First-principles data

According to r2SCAN, BaPd3Si in #74 has a compression modulus of 94 GPa.

According to HSE06, Y2IrO6 in #136 has a theoretical direct band gap of 1.84 eV.

At the r2SCAN level, CaInN in #129 (species: N2, start: crystal) (remark: the crystal is unstable) shows an energy cost of N2 loss of 1.01 eV per molecule.

According to r2SCAN+rVV10, MgNiO3 in #163 has a volume of 9.2 Å^3/atom.

According to r2SCAN, Ti4SiB7 in #164 has a compression modulus of 230 GPa.

According to r2SCAN, CaAl2SiN4 in #4 has a theoretical electronic band gap of 2.89 eV.

At the r2SCAN+D4 level, TiGeTe4 in #36 shows a magnetization M of 0.00 μB per atom.

At the r2SCAN level, TaV2ZnC2 in #194 shows a maximum local magnetic moment of 0.43 Bohr magnetons, a Js of 0.00 T, an abs((N_↑ − N_↓)/(N_↑ + N_↓)) at EF of 0.00 % and an energy by which FM order is favored over the best competing order of -7 meV per magnetic atom.